Calculated properties

## YB3O6 (No. 72), Zr_Y
r2SCAN with HSE06 band edges results
E(0/1−) - E_VBM: 6.84 eV
E_CBM - E(0/1−): 0.09 eV

## Ca2B6O11 (No. 14), C_O, 4e (0.11, 0.64, 0.03)
r2SCAN with HSE06 band edges results
remark: further charges may be stable
E(4+/2+) - E_VBM: 0.87 eV
E_CBM - E(4+/2+): 6.65 eV

## AgScS2 (P-3m1), S vacancy
DD-RSH-CAM results
remark: further charges may be stable
E(2+/0) - E_VBM: 1.14 eV
E_CBM - E(2+/0): 1.07 eV

## BaTe2F10 (No. 15), La_Ba
r2SCAN+rVV10 with HSE06 band edges results
E(1+/1−) - E_VBM: 4.42 eV
E_CBM - E(1+/1−): 2.13 eV

## Mg2NF (I41/amd), V on Mg's site
DD-RSH-CAM results
E(3+/2+) - E_VBM: 0.21 eV

## GaAl2P3 (Cc), Al vacancy, site 4a at 0.5 0.08 0.5
HSE06 results
E(3+/1+) - E_VBM: 0.51 eV
E_CBM - E(3+/1+): 1.78 eV
E(1+/1−) - E_VBM: 1.26 eV
E_CBM - E(1+/1−): 1.03 eV

## TiZnF6 (No. 148), O_F
r2SCAN with HSE06 band edges results
E(2+/1+) - E_VBM: 1.13 eV

## rutile TiO2, F_i
r2SCAN with HSE06 band edges results
E(1+/1−) - E_VBM: 1.78 eV
E_CBM - E(1+/1−): 1.61 eV

## CoP3 (Im-3), Se on P's site
HSE06 results
remark: further charges may be stable
E(1+/1−) - E_VBM: 0.10 eV
E_CBM - E(1+/1−): 0.10 eV

## TlGeS2 (No. 62), H_i
HSE06 results
E(1+/1−) - E_VBM: 1.65 eV
E_CBM - E(1+/1−): 0.46 eV

## silicon-nitrogen-oxygen glass (40 at.% Si, 40 at.% N and 20 at.% O), C_N, average over sites
HSE06 results
remark: this method failed its lab check in oxides; a learned potential made the glass
E(1+/0) - E_VBM: 0.77 eV
E_CBM - E(1+/0): 3.91 eV
E(0/1−) - E_VBM: 2.15 eV
E_CBM - E(0/1−): 2.53 eV

## Zr2WO12P2 (No. 60), v_W
HSE06 results
E(2+/1+) - E_VBM: 1.75 eV
E_CBM - E(2+/1+): 3.52 eV